First-principles data

- damiaoite (PtIn2), Ta substitutional on In, 1 in every 16 substituted: BLYP density of states within about 0.4 eV of the Fermi energy 0.471 states/eV per atom
- YCd7Se8 (#42), close dopant pair: HSE12s density of states within about 0.4 eV of the Fermi energy 0.137 states/eV per atom
- Ta3Pd (#223): OFR2 density of states within about 0.4 eV of the Fermi energy 1.002 states/eV per atom
- La2Ni3IrGe4 (#35): r²SCAN density of states within about 0.4 eV of the Fermi energy 0.637 states/eV per atom
- Y8As3PS3 (R-3m): MVS density of states within about 0.4 eV of the Fermi energy 0.345 states/eV per atom
- MgZr3Co4 (C2/m): SOGGA density of states within about 0.4 eV of the Fermi energy 0.667 states/eV per atom, degree of spin polarisation around E_F 15.94 %, largest local magnetic moment (spin contribution) 0.830 Bohr magnetons
- Zr5TaC2N4 (#187), neutral N vacancy (6-fold site), 48-atom supercell: r²SCAN density of states within about 0.4 eV of the Fermi energy 0.256 states/eV per atom
- In4HgSeTe2 (#10), Ga substitutional on Hg, 1 in every 4 substituted: GGA-PBEsol density of states within about 0.4 eV of the Fermi energy 0.365 states/eV per atom
- ordered Zr0.5Ti0.5PdCuIn (#115), Cd substitutional on In (14-fold site), 1 in every 8 substituted: r²SCAN density of states within about 0.4 eV of the Fermi energy 0.483 states/eV per atom
- LaY3As4 (#65), neutral Y vacancy (site 1 of 2), 48-atom supercell: HSE density of states within about 0.4 eV of the Fermi energy 0.167 states/eV per atom
- Ba2TiRuO6 (#139): rev-vdW-DF2 density of states within about 0.4 eV of the Fermi energy 0.314 states/eV per atom, degree of spin polarisation around E_F -43.98 %, largest local magnetic moment (spin contribution) 1.349 Bohr magnetons
- Sr2TiOsO6 (#225): HSE density of states within about 0.4 eV of the Fermi energy 0.434 states/eV per atom
- TaIr2Co (#40): BLYP density of states within about 0.4 eV of the Fermi energy 0.677 states/eV per atom
- MnFe4Co3 (#166): GGA-PBEsol density of states within about 0.4 eV of the Fermi energy 0.740 states/eV per atom, degree of spin polarisation around E_F 13.69 %, largest local magnetic moment (spin contribution) 2.682 Bohr magnetons
- Sn4Si4C3Ge5 (#1): GGA-PBEsol density of states within about 0.4 eV of the Fermi energy 0.117 states/eV per atom
- Ti3Nb13 (Amm2), Ta substituting for Nb (site 3 of 7), 1 in 26: r²SCAN+SOC density of states within about 0.4 eV of the Fermi energy 1.436 states/eV per atom